Calculations on F substituting for O (site 4 of 8) in HfTiGe2O8 [Cm] (1 in 24) with r2SCAN+rVV10 yield a net μ_spin per cell of 1 μB and a largest single-site spin moment (m_max) of 0.545 μB. Calculations on a Co dopant on a Zn site in ilmenite O3SnZn (x_Co = 12.5%) with PBEsol yield a net μ_spin per cell of 3.074 μB and a largest single-site spin moment (m_max) of 2.559 μB.